S_Ru at the Σ5(310)[001] STGB in RuAl (CsCl structure), areal solute density 1.18 atoms/nm²; DFT-r2SCAN (remark: not checked against measurements); ΔE_seg, most stable site, referenced to the like site in bulk RuAl (negative for binding): -2.53 eV